DFT results

1. Cd₂Zn₆S₆TeSe in #6, +3% (100) biaxial strain: DFT-PBEsol average electron effective mass 0.12 m0
2. Cs2Pb2Cl3Br3 in P-4m2: optB88-vdW average electron effective mass 0.23 m0
3. AlInPAs in #160, +0.8% (11-20) biaxial strain: DFT (LDA) average electron effective mass 0.08 m0
4. rhombohedral BaTiO₃, +1% (0001) biaxial strain: GLLB-SC average electron effective mass 1.50 m0; vs measured: unstrained BaTiO3 (phase not stated): electron mass 10 m_e (smallest effective mass, slightly oxygen-deficient)
5. ScSn₂BiO₆ in #44, -4.5% (001) biaxial strain: DFT-PBE average electron effective mass 0.64 m0
6. GeBi₃SbTe₇ in #156: rev-vdW-DF2 average electron effective mass 0.11 m0
7. Si3GeN4SeO in P1, +1.5% biaxial strain in the (100) plane: DFT-PBEsol (remark: doubtful: the cell isn't fully relaxed) average electron effective mass 0.42 m0
8. thortveitite-type In₂Ge₂O₇, uniaxial [010] strain of -2%: TPSS average electron effective mass 0.24 m0
9. YScAl₂O₆ in #164: DFT-PBE average electron effective mass 0.42 m0
10. NaSi in #15: DFT-PBE (remark: doubtful) average electron effective mass 0.34 m0
11. MgCd₂Te₃ in #156: DFT-PBEsol average electron effective mass 0.09 m0
12. In2PAs in Pmn21: revPBE+D3(BJ) (remark: doubtful: the gap is so narrow that the bands may be inverted) average electron effective mass 0.03 m0
13. Pb₂HfZrO₆ in #123: DFT-PBE (remark: doubtful) average electron effective mass 0.26 m0
14. AlGa₃AsP₃ in #160: DFT-PBEsol average electron effective mass 0.33 m0
15. CaSi₆N₈ in #44: PBEsol+D3 average electron effective mass 1.44 m0
16. Zn₃WN₄ in #31, -3.6% biaxial (100) strain at constant perpendicular cell length: DFT-PBEsol (remark: doubtful) average electron effective mass 1.46 m0
17. YGaAlN₃ in #8: mBJ average electron effective mass 0.80 m0
18. SnGe₂SiO₈ in #47, uniaxial [010] strain of +2%: DFT-PBE average electron effective mass 0.22 m0
19. MgZnHf₂O₆ in #146: PW91 average electron effective mass 0.43 m0
20. LaAlTe₃ in #156: PBE+D3(BJ) average electron effective mass 0.17 m0
21. GaNbC₂ in #186, +3% biaxial (11-20) strain at constant perpendicular cell length: LAK average electron effective mass 0.32 m0
22. SnSi₅Ge₆ in #115: DFT-PBE average electron effective mass 0.30 m0
23. In₃AlO₆ in #146: DFT-PBEsol average electron effective mass 0.20 m0
24. ReSSe in #2, -1% (001) biaxial strain: DFT (LDA) (remark: doubtful) average electron effective mass 1.24 m0